Simulation summary

| Compound | Symmetry | Case | Theory | Remark | Result |
|---|---|---|---|---|---|
| CdHg3ZnSe5 | Imm2, orthorhombic | at 4 GPa | r2SCAN+SOC | - | volume 26 Å^3/atom |
| full-Heusler ZrNi2In | - | - | AM05 | without LO-TO splitting | highest Γ-point phonon frequency 205 cm-1 |
| Hf2N | P-3m1, trigonal | - | PBEsol | - | (ρλ)_ab 11.09 10⁻¹⁶ Ω m²; ρ × λ parallel to the c axis 8.925 10⁻¹⁶ Ω m² |
| VWRhAu | Pmmm, orthorhombic | - | PBEsol | - | aggregate shear-wave velocity VS 2.911 km s⁻¹; Debye temperature from elastic constants 396.6 K |
| SbAsOS2 | Cmc21, orthorhombic | - | MACE-MPA-0+D3(BJ) (machine-learned potential) | - | ΔHf -0.6 eV/atom |
| Al2B4N5Sb | R3 | - | PBEsol | - | compression modulus 173 GPa |
| B4As3P | Cm | - | LDA | - | ΔHf -0.1 eV/atom |
| Ti6ReMoNi4 | I4/mmm, tetragonal | - | r2SCAN+rVV10 | - | ΔHf -0.4 eV/atom |